Calculated properties

a free-standing (112) film of 6 cation layers cut from anatase (I41/amd) TiO2, with 1 HCl taken up on each face per 29 Å² cell by r2SCAN on r2SCAN+rVV10 geometries (remark: not checked against measurements; these methods wrongly put other TiO2 phases below rutile) -> E − E(bulk P42/mnm rutile + free HCl) at 0 K 66.4 meV per cation, bulk transformation energy from rutile (P42/mnm) to the polymorph from which the slab was cut -42.5 meV per cation